{"formula": "NiPdGeSi", "sg": "Pmn21", "case": "-3% biaxial strain in the (001) plane, other dimensions held", "xc": "GGA-PBEsol", "mean nearest-neighbour distance [Å]": 2.327, "distance from nickel to the closest atom in its first coordination shell [Å]": 2.361, "maximum first-shell Ni–neighbour separation r_max [Å]": 2.837}
{"formula": "CuZn3", "sg": "P63/mmc", "xc": "GGA-PBE", "volume [Å³ per atom]": 14}
{"formula": "NbVC2", "sg": "Imma", "xc": "PET-OMAD-S (machine-learned potential)", "formation energy from the elements [eV per atom]": -0.5}
{"formula": "Pb5C3Ge2", "sg": "P3m1", "xc": "PET-MAD-S 1.6 (machine-learned potential)", "lowest zone-centre optic mode frequency (negative when imaginary) [cm-1]": 16.49}
{"formula": "Sc2MgSi2", "sg": "P4mm", "xc": "MS2", "calculated band gap E_g [eV]": 0.0}
{"formula": "PbSiN2", "sg": "R3m", "xc": "PET-MAD-S 1.6+D3(BJ) (machine-learned potential)", "remark": "doubtful: the cell is unstable against strain in DFT", "C11 [GPa]": 305.7, "C12 [GPa]": 93.89, "C13 [GPa]": -1.83, "C33 [GPa]": 47.14, "C44 [GPa]": -4.22}
{"formula": "AlGaAg2O4", "sg": "P-6m2", "case": "-1.6% biaxial strain in the (10-10) plane", "xc": "GGA-PBE", "c-axis length [Å]": 24.49, "density [g/cc]": 6.695, "mean nearest-neighbour distance [Å]": 1.992, "distance from silver to the closest atom in its first coordination shell [Å]": 2.084, "maximum first-shell Ag–neighbour separation r_max [Å]": 2.089, "ε_⊥ (normal to the (10-10) plane) [%]": 1.009}
{"formula": "Si11C", "sg": "Pm", "case": "+0.5% biaxial strain in the (001) plane", "xc": "GGA-PBEsol", "calculated band gap E_g [eV]": 0.0}